Simulation summary

Ca2Y2BeN4 (I4/mmm) | the study of doping limits (r²SCAN, against HSE06's band edges) | p-type dopability limit above the valence band edge: 0.72 eV | EC − EF at the n-type doping limit: 0.10 eV
Hg2SnSe4 (I-4) | the study of doping limits (r²SCAN+rVV10, against HSE06's band edges) | p-type dopability limit above the valence band edge: 0.36 eV | EC − EF at the n-type doping limit: -0.46 eV